Calculated properties

According to DFT (PBEsol), wurtzite-structure GaN with an overall cation-site Sc fraction of 25% and the dopants filling adjacent cation layers along c in turn (homogeneous ferroelectric switching via the layered hexagonal (h-BN-like) state, Ga36Sc12N48 supercell, zero external stress) (remark: not checked against measurements) has a polarization reversal barrier of 292.6 meV per formula unit and a ΔE between final and initial polarization states, E_final − E_initial, with dopants kept on their original sites of 0.0 meV per formula unit.

At the DFT (r2SCAN) level, polar orthorhombic (Pca21) Hf0.5Zr0.5O2 with Ca on 3.12% of the cation sites and compensating vacancies on 1.56% of the O sites ((111) layer under equibiaxial strain of +2%, one Zr16Hf15CaO63 special quasi-random cell, domain-wall-free polarization reversal through the tetragonal phase) (remark: not checked against measurements; the tetragonal structure is no minimum here, so the path may pass by others) shows a polarization reversal barrier of 31.8 meV per formula unit, a ΔE between final and initial polarization states, E_final − E_initial, with dopants kept on their original sites of 8.0 meV per formula unit and a Ps = ΔP/2 along the c axis of 41.2 μC/cm2.